Simulation summary

GGA-PBEsol run on CuMn2S4 [I4_1/amd, No. 141], Co_Mn, 1 out of 8 finished: density of states within about 0.4 eV of the Fermi energy = 0.467 states/eV per atom, degree of spin polarisation around E_F = -48.30 %, net spin magnetic moment per cell = 17.77 μB, highest spin magnetic moment among all atomic sites = 2.439 μB
BLYP run on MgMnAu2 [P4/mmm], (110) surface, 11.3 Å film finished: work function φ = 3.5 eV
HSE06 hybrid DFT run on Sr2Rh4BiSb3 [C222], neutral Sb vacancy (5-fold site), 30-atom cell finished: density of states within about 0.4 eV of the Fermi energy = 0.459 states/eV per atom
GGA-PBEsol run on Y6MoO12 [R-3], La substituting for Y, 5.56% La finished: computed largest energy gap near the Fermi level = 2.257 eV, computed energy of the lowest unoccupied state relative to the highest occupied state = 2.257 eV
HSE12s run on (100)-oriented GeLaTi surface [P4/nmm, No. 129], 6.2 Å slab (remark: doubtful: it includes the strain energy of another functional's geometry) finished: surface energy γ = 1.3 J m-2
r2SCAN meta-GGA run on GaGeLaZn2 [Cmme, No. 67], Ni_Ge, 1 out of 6 finished: energy of substitution = 0.6 eV
HSE06 hybrid DFT run on (11-20)-oriented Au2GeSb surface [R-3m, No. 166], 5.9 Å slab (remark: doubtful: it includes the strain energy of another functional's geometry) finished: surface energy γ = 0.6 J m-2
r2SCAN meta-GGA run on Cu2GdIn, (110)-oriented slab, approximately 9 Å thick, with Hf on the outermost Gd sites finished: computed VBM–CBM gap = 0.0 eV
GGA-PBEsol run on (100)-oriented Al3V4 surface [I4/mmm, No. 139], 4.7 Å slab finished: work function φ = 3.7 eV
r2SCAN meta-GGA run on FePt3 [P4/mmm], Sb substituting for Fe, 1 in 8 finished: unit-cell parameter a = 3.915 Å, length of lattice vector c = 3.886 Å, average nearest-neighbor distance at the 12-coordinate dopant site = 2.814 Å, volumetric strain based on volume per atom = 1.665 %
PBEsol0 run on La3CuSiS7 [P63], As substituting for S (site 3 of 3), 1 in 28 (remark: doubtful) finished: computed largest energy gap near the Fermi level = 1.737 eV
MACE-MPA-0 (machine-learned potential) run on MoSe7TeTi2Zr [Pm, No. 6] (remark: doubtful: it includes the strain energy of another functional's geometry) finished: ΔH_f = -0.9 eV/atom
r2SCAN meta-GGA run on Fe5Ga3 [Cmmm, No. 65], Ru_Fe (site 1 of 3), x_Ru = 10% finished: density of states within about 0.4 eV of the Fermi energy = 0.529 states/eV per atom, degree of spin polarisation around E_F = -33.86 %, net spin magnetic moment per cell = 23.84 μB, highest spin magnetic moment among all atomic sites = 2.783 μB
rMS-RPBEl run on Ba3HfMnO9Ti [P3m1, No. 156] (remark: doubtful) finished: CBM effective mass = 0.82 m_0
r2SCAN meta-GGA run on CCrMo [Ima2, No. 46] finished: avg. distance from Mo to its 4 NNs = 2.242 Å
PET-OMat-S (machine-learned potential) run on HfS5Se3Sn3 [Pm, No. 6], v_Se[0] (next to 1 Hf and 2 Sn), 36-atom supercell, referenced to the pure elements (remark: doubtful: it includes the strain energy of another functional's geometry) finished: formation energy E_f = 1.4 eV